Simulation summary

neutral Fe atom interacting with a neutral Ga atom in vacuum, lowest electronic state found, head-on collision, by centre-of-mass energy by scalar-relativistic ωB97M-V (remark: not checked against measurements) -> minimum approach distance at an energy of 1000 eV 0.535 Å, minimum approach distance at an energy of 3000 eV 0.3808 Å
neutral Al atom interacting with a neutral Mo atom in vacuum, lowest electronic state found, head-on collision, by centre-of-mass energy by scalar-relativistic CCSD(T) (remark: not checked against measurements) -> minimum approach distance at an energy of 1 eV 1.954 Å, minimum approach distance at an energy of 3 eV 1.783 Å, minimum approach distance at an energy of 10 eV 1.532 Å, minimum approach distance at an energy of 30 eV 1.284 Å, minimum approach distance at an energy of 100 eV 1.007 Å, minimum approach distance at an energy of 300 eV 0.744 Å